First-principles data

With scalar-relativistic ωB97M-V, we obtain for a free pair of neutral boron and niobium atoms (lowest electronic state found, relative to the separate atoms) (remark: not checked against measurements) an interatomic potential at 0.9 Å of 56.77 eV, an interatomic potential at 1 Å of 33.60 eV, an interatomic potential at 1.1 Å of 19.26 eV, an interatomic potential at 1.2 Å of 10.47 eV, an interatomic potential at 1.3 Å of 4.619 eV and an interatomic potential at 1.4 Å of 1.096 eV.
Calculations on the 11 O atoms (those within 4 Å of the defect) at interstitial H (charge -1; as H on metal; nearest metals Zn at 1.8 Å, In at 1.9 Å, Ga at 2.7 Å, In at 3.2 Å and Ga at 3.2 Å) in In-Ga-Zn oxide (amorphous, 1:3:2 metal atomic ratio) with DFT-r2SCAN (remark: not checked against measurements; a learned potential made the glass; usually not the lowest form at this charge; without the cell's charged background, about 0.2 eV higher per unit of positive charge) yield a mean O 1s binding energy shift in the initial-state approximation, relative to the same atoms without the defect of -0.08 eV.
With DFT (LDA), we obtain for (Sr, Zr)-codoped w-GaN with Sr on 25% and Zr on 25% of cation sites (stress-free, one quasi-random Ga24Sr12Zr12N48 cell) (remark: the same calculation in r2SCAN+rVV10 missed its lab check) an ε∞ perpendicular to c of 6.92 and an electronic dielectric constant along [0001] of 6.91.
Calculations on the C recoil in SiC (P63mc) (4H polytype, on one of the polytype's inequivalent sites, bonded to 4 Si, 192-atom cell at 0 K, kicked about 3° off the line of one of its bonds, towards that neighbour, 3° from pointing at a bonded neighbour, 68° from the c axis, on a line that passes 0.1 Å from the Si atom 1.9 Å ahead) with r2SCAN molecular dynamics yield a peak kinetic energy of the most energetic secondary recoil for a primary recoil of 35.7 eV of 21.6 eV, a peak kinetic energy of the most energetic secondary recoil for a primary recoil of 39.1 eV of 24.1 eV and a peak kinetic energy of the most energetic secondary recoil for a primary recoil of 42.8 eV of 26.8 eV.
Calculations on interstitial Ru in wurtzite ZnO (P63mc) with DFT-r2SCAN (remark: this charge state isn't settled) yield a nearest-neighbour Ru–O distance, charge state +4 of 1.92 Å, a nearest-neighbour Ru–O distance, charge state +3 of 2.01 Å, a nearest-neighbour Ru–O distance, charge state +2 of 2.11 Å, a nearest-neighbour Ru–O distance, charge state +1 of 1.95 Å and a nearest-neighbour Ru–O distance, charge state 0 of 1.93 Å.
With r2SCAN+rVV10//rev-vdW-DF2, we obtain for the surface reaction Ir(CH2CHCH2)(CO)3_ads → Ir(CO)3_ads + CH2CHCH2_ads over Ir(111) (remark: the same calculation in rev-vdW-DF2 missed its lab check; a bond is so stretched that an adsorbate may be little more than its pieces; a ligand is bound by another atom than usual; it probably has a faster way to split) a reaction barrier measured from the adsorbed reactant of 0.55 eV.
Calculations on Cl_Bi in free-standing monolayer BiOCl with DFT-HSE06 (remark: the same atoms are lower as another defect; such values missed their lab check) yield a charge-state transition level (0/2−) referenced to the VBM of 1.61 eV, a charge-state transition level (0/2−) under the CBM of 2.16 eV and a vacuum-referenced (0/-2) charge transition level of -6.57 eV.
Calculations on the reaction O-H* + SiMe3(NMe2) → O-SiMe3* + HNMe2 (first ligand exchange) on α-quartz SiO2(10-10) with 7.6 vicinal silanols per nm² (1.31 nm² cell) with RPBE//r2SCAN+rVV10 (remark: not checked against measurements) yield a binding energy before reaction (negative if bound) of 0.14 eV and an overall reaction energy at the best site found, separated reactants to separated products of -0.31 eV.